Calculated properties

DFT-PBEsol run on cubic boron arsenide, Snᵢ migration, path: the lowest for long-range travel, charge 0 (remark: not checked against measurements) finished: lowest principal component of the activation elastic dipole tensor, transition state minus the orientation average of the ground state (positive if the crystal expands) = -11.4 eV, ΔP_2 (ΔP_1 ≤ ΔP_2 ≤ ΔP_3), principal values of the saddle-point elastic dipole minus the orientation-averaged ground-state dipole, positive = expansive = -5.4 eV, largest eigenvalue of ΔP_ij = P_ij(saddle) − ⟨P_ij(ground state)⟩ averaged over orientations (positive for lattice expansion) = -1.3 eV
DFT-r2SCAN run on platinum silicide (Pnma, orthorhombic), free-standing wire, 1.35 nm across and running along [010],, Pt₁₇Si₁₇ per period, 34 atoms in total (remark: this method missed its lab check on elements' work functions) finished: workfunction ϕ = 4.87 eV
HISS run on an As dangling bond (backed by two Ga and one In) near the interface of Al2O3 on In0.5Ga0.5As(110), 1.0 Å into the In0.5Ga0.5As from interface 1, the upper (110) face of In0.5Ga0.5As against Al2O3, total charge 0, reaction: among the atoms of As• + HCl, a step that breaks As-Ga, Al-O, Al-O, Al-O, Al-Cl and O-H and forms As-Cl, Ga-O, Al-O, Al-H, O-Al, Al-O and Al-H (remark: one path at one site in one model; a more direct path may be much lower; may include a change elsewhere in the stack; not checked against measurements) finished: apparent activation energy relative to the separated neutral dangling bond and gas-phase HCl = 2.03 eV
DFT-r2SCAN run on alpha-alumina (R3̄c, rhombohedral), vacancy-C pair (V_{O}–C_{O}), M_tot = 1 μ_B at q = -1, M_tot = 0 μ_B at q = -2, metastable state at q = -2 (remark: such energies were too low in their lab check) finished: vertical emission energy for radiative electron capture at charge state -1 = 1.04 eV, optical ionization energy (vertical) for electron detrapping from charge -2 = 3.60 eV, vertical photoluminescence energy for hole capture at charge -2 = 3.55 eV, vertical excitation energy from the VBM to the defect level, initial charge state -1 = 6.11 eV
r2SCAN+rVV10 run on (2×1)-reconstructed Ge(100) surface with each dimer atom capped by a single H, etch step (*Ge)2Ge(OH)2 + H2O(g) → (*Ge)Ge(OH)3 + *GeH (H2O breaking the Ge-Ge back bond; once the site has reacted with 1 H2O), cell area 1.28 nm² (remark: this method missed its lab check on barriers) finished: activation barrier relative to the adsorbed reactants = 1.58 eV, transition state energy E_TS referenced to the free reactants = 1.07 eV, backward barrier = 0.90 eV
DFT-r2SCAN run on substitutional Ta on the Co site at the coincidence-site interface of Si-terminated CoSi₂(111) and β-Si₃N₄(0001), one solute per 0.49 nm² of interface, lattice-matched at 4:1 surface cells with a 0° twist, mismatch strain of -1.2% and -1.2% taken up by Si₃N₄ (remark: this method missed its lab check; an idealized interface, with no sites tried inside the Si3N4; depends on the coverage, as the cell is narrow; the fracture surfaces are metastable) finished: Δ(2γ_int) per solute atom in the Rice-Wang model, solute on the CoSi₂ fracture surface (negative = embrittling) = -0.09 eV, change in Griffith work of interfacial separation due to the solute, per unit area, solute on the CoSi₂ free surface after cleavage = -0.03 J/m2
harmonic transition-state theory on r2SCAN+rVV10//rev-vdW-DF2 run on HCHO(a) → HCO(a) + H(a) on Ru(0001) precovered with 1.3 1,5-COD/nm², 1.59 nm² cell, cod: 1,5-cyclooctadiene (remark: the same calculation in rev-vdW-DF2 missed its lab check on clean surfaces' barriers) finished: log10 of the forward rate constant in s⁻¹ at 200 °C = 11.8, log10 of the forward rate constant in s⁻¹ at 300 °C = 12.1, log10 of the forward rate constant in s⁻¹ at 400 °C = 12.3, log10 of the reverse rate constant in s⁻¹ at 300 °C, per site at unit coverages = 7.0
harmonic transition-state theory on optB88-vdW//rev-vdW-DF2 run on the reaction CoO(iPr-amd)* → Co(iPr-amd)* + O* on Co(0001), iPr-amd: N,N'-diisopropylacetamidinate (remark: the same calculation in rev-vdW-DF2 missed its lab check on barriers; the barrier may be far too high, as the path may not begin at the reactant's lowest pose) finished: log10 of the forward rate constant in s⁻¹ at 200 °C = 6.8, log10 of the forward rate constant in s⁻¹ at 300 °C = 8.0, log10 of the forward rate constant in s⁻¹ at 400 °C = 8.9, log10 of the reverse rate constant in s⁻¹ at 300 °C, per site at unit coverages = 10.0
r2SCAN ΔSCF on r2SCAN+rVV10 geometries run on (1̄11)-oriented monoclinic ZrO₂ after surface hydroxylation (4.5 × 10¹⁴ OH/cm² in bridging sites), Cl atom (bonded to 2 F, and to O of the surface) of intact adsorbed ClF3, areal coverage of 0.75 per square nanometer (remark: not checked against measurements; at best metastable, as a reacted form is lower) finished: initial-state Cl 2p3/2 chemical shift referenced to Cl bonded to 3 F atoms in the free ClF₃ molecule = -1.66 eV
r2SCAN+rVV10 run on NH₂/NH-terminated β-Si₃N₄(0001) (6.0 NH₂/nm², 6.0 NH/nm²), etch step (*N)2SiF2 + HCl(g) + NH3(g) → (*N)SiClF2 + *NH + NH3(g) (HCl breaking the Si-N back bond, with NH3 as the proton's relay; once the site has reacted with 1 HF; the site also has a dative bond to *NH2), cell area 1.50 nm² (remark: other bonds change too) finished: highest occupied energy level of the slab relative to vacuum after the reaction step and removal of any gaseous product = -4.76 eV, slab LUMO energy vs. vacuum after reaction, with any gas-phase product removed = -0.88 eV, change in outward dipole moment per cell after the reaction step and removal of any gaseous product, relative to the surface before the step = -0.14 e Å
DFT-r2SCAN run on amorphous Ga2O3, O atom (bonded to 3 Ga; 3.25 Å from the defect) at interstitial H (charge +1; as a hydroxyl; nearest metals Ga at 2.3 Å, Ga at 2.4 Å, Ga at 2.4 Å, Ga at 2.5 Å and Ga at 2.9 Å) (remark: such values missed their lab check; a learned potential made the glass) finished: C_Q (e²qQ/h) of ¹⁷O = 4.73 MHz, asymmetry parameter of the nuclear quadrupole interaction = 0.23
DFT-r2SCAN run on nickel monoaluminide (Pm3̄m, cubic), under [100] uniaxial compressive stress (remark: past the first instability in r2SCAN) finished: volumetric strain (expansion positive) under 10% compressive strain = -2.6 %
r2SCAN+rVV10 run on barium-doped Hf₀.₅Zr₀.₅O₂ in the polar Pca2_1 phase, Ba on 3.12% of cation sites with compensating V_O on 1.56% of O sites, -3% biaxially strained (001) film, disorder represented by a single Zr₁₆Hf₁₅BaO₆₃ SQS, concerted polarization flip, polar and spacer layers exchanging roles finished: mean anion displacement relative to the cations = 0.585 Å, anion effective charge Z_eff averaged over its displacement = -2.06 e
rev-vdW-DF2 run on CH3CH(CH3)NH2 adsorbed on Co/Si-terminated CoSi2(110) (remark: this method missed its lab check on binding energies) finished: ΔG of adsorption at 200 °C and a pressure of 10 Pa, harmonic adsorbate model = 0.03 eV, ΔG of adsorption at 300 °C and a pressure of 10 Pa, harmonic adsorbate model = 0.29 eV, ΔG of adsorption at 400 °C and a pressure of 10 Pa, harmonic adsorbate model = 0.54 eV
PBE0-D3(BJ) run on gas-phase reaction CH2CCHNCH2 → CH2NCHCCH + H (remark: not checked against measurements) finished: reaction enthalpy Δ_rH at T = 298 K = 342.4 kJ mol⁻¹, ΔS at 298 K and 1 bar = 119 J/(mol K)
r2SCAN molecular dynamics run on GaN(0001) carrying 3 Cl per 4 outermost Ga, one impact of a neutral 25 eV Ar atom, projectile launched perpendicular to the surface, aimed to miss chlorine at height 1.8 Å by 1.42 Å and gallium at depth 0.1 Å by 0.16 Å, 0 K substrate, negative depths lie above the highest host atom (remark: one trajectory, not a mean) finished: lattice kinetic energy of the slab at time 1.2 fs = 0.00 eV, lattice kinetic energy of the slab at time 7.1 fs = 0.00 eV, lattice kinetic energy of the slab at time 13 fs = 0.01 eV, lattice kinetic energy of the slab at time 19.2 fs = 0.27 eV, lattice kinetic energy of the slab at time 26.1 fs = 2.57 eV, lattice kinetic energy of the slab at time 34 fs = 6.51 eV